{"compound": "CdS", "space_group": "P63/mmc", "system": "(11-20) surface, 11.5 Å film", "method": "revPBE", "remark": "doubtful: it includes the strain energy of another functional's geometry", "surface energy [J/m²]": 0.08}
{"compound": "(110)-oriented NiCoFe2 surface", "space_group": "Pmmm", "system": "4.1 Å film", "method": "EAM (force field)", "surface energy [J/m²]": 1.65}
{"compound": "AgAl3", "space_group": "P-6m2", "system": "(11-20) surface, 10.1 Å film", "method": "LDA", "remark": "doubtful: it includes the strain energy of another functional's geometry", "surface energy [J/m²]": 1.23}
{"compound": "(010)-oriented WTi surface", "space_group": "Cmmm", "system": "6.8 Å film", "method": "PET-OMAD-S (machine-learned potential)", "surface energy [J/m²]": 2.48}
{"compound": "quartz (SiO2)", "space_group": "P3221", "system": "(0001)-oriented surface, 5.4 Å film", "method": "LDA", "remark": "doubtful: it includes the strain energy of another functional's geometry", "surface energy [J/m²]": 2.58, "measured": "SiO2 (quartz, P3121): mean surface energy = 0.78 J/m² (powder)"}
{"compound": "D022 VAl3", "space_group": "I4/mmm", "system": "(100) surface, 9.4 Å film", "method": "vdW-DF", "remark": "doubtful: it includes the strain energy of another functional's geometry", "surface energy [J/m²]": 1.82}
{"compound": "(010)-oriented W3Ta surface", "space_group": "Cmmm", "system": "6.8 Å film", "method": "PET-OMat-S (machine-learned potential)", "surface energy [J/m²]": 3.05}
{"compound": "Sr2TiSnO6", "space_group": "I4/m", "system": "(100) surface, 5.6 Å film", "method": "CHGNet 0.3.0 (machine-learned potential)", "surface energy [J/m²]": 0.72}
{"compound": "rock-salt ScN", "space_group": "Fm-3m", "system": "(001) surface, 6.8 Å film", "method": "PBE", "surface energy [J/m²]": 1.19}
{"compound": "(11-20)-oriented ZnCdSe2 surface", "space_group": "P3m1", "system": "4.2 Å film", "method": "PBEsol", "remark": "doubtful: it includes the strain energy of another functional's geometry", "surface energy [J/m²]": 0.26}
{"compound": "(010)-oriented Al4P3As surface", "space_group": "Cm", "system": "5.9 Å film", "method": "PBE", "remark": "doubtful: it includes the strain energy of another functional's geometry", "surface energy [J/m²]": 0.92}
{"compound": "(100)-oriented Ni2LaB2C surface", "space_group": "I4/mmm", "system": "7.6 Å film", "method": "r²SCAN+rVV10", "remark": "doubtful: it includes the strain energy of another functional's geometry", "surface energy [J/m²]": 2.03}
{"compound": "CoNiGeSi", "space_group": "P21/m", "system": "(001) surface, 17.5 Å film", "method": "PBE", "remark": "doubtful: it includes the strain energy of another functional's geometry", "surface energy [J/m²]": 1.63}
{"compound": "(110)-oriented InScN2 surface", "space_group": "P4/mmm", "system": "9.2 Å film", "method": "PET-OMat-S (machine-learned potential)", "surface energy [J/m²]": 0.86}
{"compound": "(10-10)-oriented TaSiC2 surface", "space_group": "P63mc", "system": "8.3 Å film", "method": "PBEsol", "remark": "doubtful: it includes the strain energy of another functional's geometry", "surface energy [J/m²]": 1.91}
{"compound": "(100)-oriented Zn4ScNaN4 surface", "space_group": "P2/m", "system": "17.3 Å film", "method": "PBE+U", "remark": "doubtful: it includes the strain energy of another functional's geometry", "surface energy [J/m²]": 0.71}
{"compound": "(001)-oriented Al2Co surface", "space_group": "P2/m", "system": "6.3 Å film", "method": "RPBE", "remark": "doubtful: it includes the strain energy of another functional's geometry", "surface energy [J/m²]": 1.62}
{"compound": "In2PAs", "space_group": "R-3m", "system": "(11-20) surface, 5.9 Å film", "method": "r2SCAN", "surface energy [J/m²]": 0.77}
{"compound": "In2Al3Sb5", "space_group": "R3m", "system": "(11-20) surface, 6.7 Å film", "method": "r²SCAN+D4", "remark": "doubtful: it includes the strain energy of another functional's geometry", "surface energy [J/m²]": 0.65}
{"compound": "(001)-oriented ZrSrO3 surface", "space_group": "Pnma", "system": "8.7 Å film", "method": "MACE-MPA-0 (machine-learned potential)", "surface energy [J/m²]": 1.08}
{"compound": "(11-20)-oriented Hf2CN surface", "space_group": "R-3m", "system": "4.8 Å film", "method": "r2SCAN", "surface energy [J/m²]": 3.65}
{"compound": "(110)-oriented rock salt LiCl surface", "space_group": "Fm-3m", "system": "7.2 Å film", "method": "optB88-vdW", "surface energy [J/m²]": 0.53}
{"compound": "(11-20)-oriented NbP surface", "space_group": "P-6m2", "system": "8.3 Å film", "method": "PET-MAD-S 1.6 (machine-learned potential)", "surface energy [J/m²]": 2.50}
{"compound": "FeB-type TiSi", "space_group": "Pnma", "system": "(010) surface, 7.2 Å film", "method": "PBEsol", "surface energy [J/m²]": 2.17}
{"compound": "(001)-oriented WGe surface", "space_group": "P213", "system": "5.0 Å film", "method": "r2SCAN", "surface energy [J/m²]": 1.58}
{"compound": "(001)-oriented Pt surface", "system": "5.9 Å film", "method": "PBE", "remark": "doubtful: it includes the strain energy of another functional's geometry", "surface energy [J/m²]": 1.96, "measured": "Pt (Fm-3m): mean surface energy = 2.28 J/m² (solid at melting point)"}
{"compound": "(010)-oriented Zn3Mg2Te5 surface", "space_group": "R3m", "system": "6.6 Å film", "method": "PBE+U", "remark": "doubtful: it includes the strain energy of another functional's geometry", "surface energy [J/m²]": 0.27}
{"compound": "Ge7C", "space_group": "Cm", "system": "(010) surface, 3.8 Å film", "method": "PBEsol", "surface energy [J/m²]": 0.72}
{"compound": "(010)-oriented FeCo surface", "space_group": "Cmmm", "system": "16.1 Å film", "method": "PBE", "surface energy [J/m²]": 2.25}
{"compound": "(100)-oriented NiPdGe2 surface", "space_group": "Pmn21", "system": "3.6 Å film", "method": "PW91", "remark": "doubtful: it includes the strain energy of another functional's geometry", "surface energy [J/m²]": 1.08}
{"compound": "HgPb2Sn", "space_group": "Cm", "system": "(010) surface, 5.1 Å film", "method": "PBE", "remark": "doubtful: it includes the strain energy of another functional's geometry", "surface energy [J/m²]": 0.23}
{"compound": "(11-20)-oriented NbTaN2 surface", "space_group": "P-6m2", "system": "7.4 Å film", "method": "PET-OMAD-S (machine-learned potential)", "surface energy [J/m²]": 2.57}